Simulation summary

When the (001) surface of Ti4BN2 (Cmcm) is calculated with DFT (r2SCAN), the surface energy σ is 2.68 J m-2.